Compound; Space group; Case; Theory; Remark; Result
BiRh₄P₃S₄; R3; -; WC; doubtful: it includes the strain energy of another functional's geometry; formation energy -0.64 eV atom⁻¹
Fe2Ga3; P-3m1; (0001) surface, 19.5 Å film; GGA-PBEsol; -; work function 4.57 eV
Tl₂PbZrSe₄ (thallium lead zirconium selenide); C2/c; Hf replacing Zr (HfZr), 1/4 substitution; r²SCAN; -; "unit-cell parameter a 16.05 Å; b 8.550 Å; length of lattice vector c 7.087 Å; average distance from the dopant site to its 6 nearest neighbors 2.698 Å; relative variation of the volume per atom -0.169 %"
LaRu₂B₂ (lanthanum ruthenium boride); Fddd; (010) slab, 6.8 Å thin film; HSE; doubtful: it includes the strain energy of another functional's geometry; surface energy 2.14 J/m²
ZrTiSeTe3; Pm; Al substituting for Ti, 1 in 4; r²SCAN; -; density of electronic states g(E) within roughly 0.4 eV on either side of the Fermi level 0.279 states/eV per atom
PtSSe; -; Br replacing Se (BrSe) in a sheet, 1/12 substitution; GGA-PBEsol; doubtful: a missing or small moment may come from starting with too little spin, or none; computed E_LUMO − E_HOMO 0.000 eV
LaYGa2O6; R32; -; rSCAN; -; cell volume per atom 11.5 Å^3/atom
Ta2VO6; P42/mnm; (100) surface, 4.8 Å film; r²SCAN; not the ground state; magnetic moment per atom 0.33 μB/atom
Au-Ga compound Au₂Ga₅; -; film, in (001) orientation,, slab thickness of about 10 Å, indexed in the ordered cell, Au atoms nearest the surface replaced with Hg; r²SCAN; -; work function 4.21 eV
Ag-Zn compound Ag₄Zn; C2/m; -; GGA-PBEsol; -; K_0 118 GPa
In₂GaN₃ (indium gallium nitride); P31m; neutral vacant Ga site (VGa), 36-atom supercell; LDA; doubtful: the moment doesn't fit the electron count, so bands are partly filled on this k-mesh; computed E_LUMO − E_HOMO 0.000 eV
K₂NaZnF₆ (potassium sodium zinc fluoride); I4/m; -; HSE; -; density of electronic states g(E) within roughly 0.4 eV on either side of the Fermi level 0.474 states/eV per atom
ZnInAsTe; R3m; -; PET-OMat-S (machine-learned potential); -; "C44 19.67 GPa; isotropic Poisson ratio (VRH) 0.276; longitudinal sound velocity v_l (polycrystalline) 3.746 km/s; polycrystalline transverse sound velocity 2.082 km/s; Θ_D (elastic) 223.0 K"
Ta-Fe-Sn compound Ta₂Fe₃Sn; P6₃/mmc; neutral vacant Sn site (VSn), 36-atom supercell; HSE; -; "density of electronic states g(E) within roughly 0.4 eV on either side of the Fermi level 0.634 states/eV per atom; spin polarization near the Fermi level -1.73 %; total magnetic moment per cell 47.08 μ_B; max. atomic spin moment m_s 3.043 μ_B"
OsBa₂HO₆; Cm; K replacing Ba (KBa), 1/10 substitution; WC; "not the ground state; doubtful: the moment doesn't fit the electron count, so bands are partly filled on this k-mesh"; "total magnetic moment per cell 3.849 μ_B; max. atomic spin moment m_s 0.492 μ_B"
stannite Cu2ZnGeS4; I-42m; Bi substituting for Ge, 1 in 4; WC; doubtful: it includes the strain energy of another functional's geometry; energy of substitution 1.31 eV
A15 Cr₃Si; -; Co replacing Cr (CoCr), 1/24 substitution; r²SCAN; -; density of electronic states g(E) within roughly 0.4 eV on either side of the Fermi level 0.733 states/eV per atom
BaNiO₃ (barium nickel oxide); P6₃mc; As replacing Ni (AsNi), 1/6 substitution; HSE; doubtful: it includes the strain energy of another functional's geometry; energy of substitution -1.91 eV
BaO₈Cl₂; Fddd; neutral O self-interstitial (Oᵢ), 44-atom supercell; DD-RSH-CAM; -; "computed largest gap near E_F 10.21 eV; computed E_LUMO − E_HOMO 10.21 eV"
AgZnGaSe₃ (silver zinc gallium selenide); Cm; (010) slab, 6.0 Å thin film; PBEsol+D3(BJ); -; conduction band minimum below the vacuum level 4.04 eV
La₃Y₂LuO₉ (lanthanum yttrium lutetium oxide); P3m1; N replacing O (NO) (next to 2 La, 1 Lu and 1 Y), with 11.1% nitrogen; GGA-PBEsol; -; "total magnetic moment per cell 1 μ_B; max. atomic spin moment m_s 0.690 μ_B"
Zr-Ag-Al compound Zr₂AgAl; I4/mmm; (100) slab, 4.3 Å thin film; GGA-PBEsol; -; surface energy 1.72 J/m²
Cu3SbSe4; P-43m; Sn substituting for Sb, 1 in 4; LDA; -; density of electronic states g(E) within roughly 0.4 eV on either side of the Fermi level 0.467 states/eV per atom
Si₂C; I4₁/amd; Ge replacing C (GeC), 1/10 substitution; r2SCAN+D3(BJ)-ATM; -; energy of substitution 0.71 eV